Calculated properties

[r²SCAN] ThTaN3 (Pnma): calculated density = 11.54 g/cm^3, energy relative to competing phases = -174 meV atom⁻¹, atomization energy per atom = 7.36 eV per atom
[r²SCAN] ScZr3C4(100) surface (Pm-3m): adsorption energy of intact NH3 (r²SCAN) = -0.84 eV
[r²SCAN] pyrochlore Mn2In2O7: maximum on-site magnetic moment = 2.55 μ_B, magnetization = 0.61 T, energy change from FM to the most stable non-FM ordering = 9 meV per magnetic atom
[r2SCAN+rVV10] LaRu2B2(101) surface (Fddd): vacuum work function = 3.63 eV